{"formula": "hexagonal La2O3", "xc": "GGA-PBE", "relative permittivity εr (electronic contribution, averaged over directions)": 4.792, "long-wavelength refractive index n∞ averaged over polarisation directions": 2.189, "optical birefringence (extraordinary minus ordinary)": -0.018, "experimental value": "electronic permittivity 4 (from refractive index squared), refractive index 2.03 (at 589 nm)"}